{"compound": "clean Ru(0001) surface", "system": "band of the bend of CH bonded to two C and Ru (the 7th highest in wavenumber of 7 such; 6 modes per cell) at the reacting site after the step RuCp2 → Ru(C5H5)* + C5H5*, slab model with a cell area of 1.0 nm²", "method": "r2SCAN+rVV10", "remark": "such values missed their lab check in r2SCAN+rVV10; the product may have lower forms", "harmonic band position averaged over modes with intensities as weights [cm^-1]": 779, "harmonic freq. (deuterated, H → D) [cm^-1]": 584}
{"compound": "m-HfO2(-111) surface without adsorbates", "system": "band of the antisymmetric C-H stretch of CH3 bonded to Si (3 modes per cell) at the reacting site after the step SiMe2(NMe2)2 → SiMe2(NMe2)* + NMe2*, slab model with a cell area of 1.3 nm²", "method": "r2SCAN+rVV10", "remark": "such values missed their lab check in r2SCAN+rVV10; the product may have lower forms", "harmonic band position averaged over modes with intensities as weights [cm^-1]": 3099, "fundamental frequency in the Morse oscillator model [cm^-1]": 2966, "harmonic freq. (deuterated, H → D) [cm^-1]": 2292}
{"compound": "Si(100)-(2×1), with one H on each dimer atom", "system": "band of the C-N stretch of N bonded to C and Mo (mixed with the symmetric Mo-N stretch of N bonded to C and Mo; the highest in wavenumber of 3 such; one mode per cell) at the reacting site after the step Si-H* + Mo(NtBu)2(NMe2)2 → Si-Mo(NtBu)2(NMe2)* + HNMe2, 1.2 nm² cell", "method": "DFT-PBEsol", "remark": "the product may have lower forms", "harmonic wavenumber [cm^-1]": 1243}
{"compound": "alpha-cristobalite SiO2 (101) surface carrying 4.9 × 10¹⁴ single silanols/cm²", "system": "band of the Si-O stretch of OH bonded to Si (mixed with the motion of the slab's own bonds; one mode per cell) at the reacting site before the step O-HfCl3* + H2S → O-HfCl2(SH)* + HCl (earlier: HfCl4 binds at O-H and loses Cl as HCl), slab model with a cell area of 1.6 nm²", "method": "r2SCAN+rVV10", "remark": "such values missed their lab check in r2SCAN+rVV10", "harmonic wavenumber [cm^-1]": 967, "harmonic freq. (deuterated, H → D) [cm^-1]": 944}
{"compound": "zinc-blende GaP", "space_group": "F-43m", "system": "N on P's site next to O on P's site, charge +1, Cs symmetry, local vibrational mode: the 2nd highest of 6", "method": "RPBE at r2SCAN's lattice", "harmonic frequency calculated in the 64-atom host supercell with one k-point [cm^-1]": 464}
{"compound": "hexagonal germanium(IV) oxide", "system": "substitutional Al on the Ge site paired with substitutional Si on the Ge site, charge -1, C1 symmetry, local vibrational mode: the highest of 11, mainly a stretch of O-Si", "method": "DFT-r2SCAN", "remark": "its lab check passed, but had no case like this", "harmonic wavenumber [cm^-1]": 1091, "ω_harm (defect ²⁸Si → ³⁰Si) [cm^-1]": 1081, "¹⁸O-labelled mode wavenumber in the harmonic approximation (label replacing one ¹⁶O at 1.59 Å from the Si of the defect) [cm^-1]": 1054}
{"compound": "wurtzite aluminium nitride", "system": "Al self-interstitial, charge +3, Cs symmetry, local vibrational mode: the highest of 2, mostly of atoms other than the defect's Al", "method": "HSE06 at r2SCAN's lattice", "remark": "may lie within the host's longitudinal optical band", "harmonic wavenumber [cm^-1]": 923}
{"compound": "hydroxylated α-Al2O3(0001) (15.3 bridging OH/nm²)", "system": "band of the symmetric Si-C stretch of CH3 bonded to Si (one mode per cell) at the reacting site before the step O-SiMe3* + Al2Me6 → O-Al2Me5* + SiMe4 (earlier: SiMe3(NMe2) binds at O-H and loses NMe2 as HNMe2), slab model with a cell area of 1.4 nm²", "method": "r2SCAN+rVV10", "remark": "such values missed their lab check in r2SCAN+rVV10", "harmonic wavenumber [cm^-1]": 639}